Simulation summary

According to r2SCAN+rVV10, the band of the Si-O stretch of OH bonded to Si (mixed with the bend of OH bonded to Si; motion of the slab's own bonds; 5 modes per cell) at the reacting site before the step O-SiMe3* + Sn(NMe2)4 → O-Sn(NMe2)3* + SiMe3(NMe2) (earlier: SiMe3(NMe2) binds at O-H and loses NMe2 as HNMe2) on alpha-cristobalite SiO2 (101) surface carrying 4.9 × 10¹⁴ single silanols/cm² (computational cell 1.6 nm² in area) (remark: such values missed their lab check in r2SCAN+rVV10) has an intensity-weighted average harmonic wavenumber of 925 cm^-1 and an ω_harm (D in place of H) of 900 cm^-1.